Simulation summary

When the recoil ejection of MoO from the surface of monolayer of MoS2, then modified (S replaced by O: 8.6 per nm²) (kick along the outward normal to the group MoO as a whole with ligands that it shared with its neighbours, which has 3 Mo-S, 2 Mo-O and 2 O-Mo bonds to the surface and whose Mo lies 1.63 Å below the highest atom, 1.40 nm² cell at 0 K, one trajectory after a recoil of 18.8 eV) is calculated with r²SCAN molecular dynamics, the peak force opposing MoO ejection is 8.67 eV/Å, the MoO height relative to its initial position at maximum force is 0.520 angstrom, the polar ejection angle θ of MoO at the moment of escape is 27 °, the E∥ of MoO as it clears the surface is 0.50 eV, the kinetic energy of the MoO group about its centre of mass as it comes free is 1.18 eV and the kinetic energy Ek of the slab as the MoO comes free of the surface is 2.91 eV.